First-principles data

compound, system, functional, remark, "⟨ICOHP⟩ of F–Zr bonds, added F bound to 1 Zr [eV]", average covalent bond order ICOBI between F and Zr for newly added F bonded to 1 Zr
"fluorinated monoclinic ZrO2(001) at 7.5 bridging F per square nanometre, following adsorption of 7.5 HF per square nanometre", 1.07 nm² cell, r²SCAN+rVV10, "a rebuilt layer, which a real surface needn't reach; from a provisional projection", -5.35, 0.63